Simulation summary

CdHg2Zn2Se5 [No. 119], +2% biaxial strain parallel to (001) / PBEsol / mean atomic volume: 26 Å^3/atom
LaRu2GeAs [I4mm] / r2SCAN / mean atomic volume: 19 Å^3/atom
RbKMg2P2 [No. 99] / HSE06 / calculated direct band gap: 2.425 eV
SbAsP2 [No. 8] / r2SCAN+D3(BJ) / calculated VBM–CBM gap: 0.0 eV
K2Zn2PAs [No. 187] / WC / mean atomic volume: 25 Å^3/atom
TiNbCuAl5 [No. 123] / BEEF-vdW / mean atomic volume: 16 Å^3/atom
CaGe [No. 63], +1.5% biaxial strain parallel to (001) / PBEsol / DOS within ~0.2 eV of EF: 0.468 states/eV per atom / energy relative to the unstrained structure: 3.625 meV/atom / ⟨σ∥⟩ (tension positive): 1.523 GPa
PoTeSe4 [C2] / r2SCAN+D3(BJ) / directional harmonic mean hole mass ⟨1/mh*⟩⁻¹: 0.264 m_e / frequency of the highest optical mode at Γ in the computed cell: 204.4 1/cm / mixing enthalpy with respect to C2 TeSe2 and C2 PoSe2: 6.662 meV/atom
Y3ScPt4Sb4 [No. 215] / PET-OMAD-S (machine-learned potential) / mean atomic volume: 23 Å^3/atom
Li2HgCl3I [No. 1] / PBEsol+D3 / calculated direct band gap: 2.377 eV
SrLaPd2 [P4/mmm] / GAM / lowest optical-branch frequency at the BZ center (negative for an imaginary mode): 60.53 1/cm
CaMg2Sb2O8 [No. 147] / r2SCAN / formation energy per atom: -2.1 eV per atom